DFT results

[r²SCANh] Ba2(SeO3)(SeO4) (P2_1/m, #11): calculated minimum direct band gap = 5.52 eV, crystallographic density D_x = 4.93 g/cc, energy above the convex hull of competing phases = 19 meV per atom
[HSE06] ScAlSe3 (C2/m, #12): calculated minimum direct band gap = 1.97 eV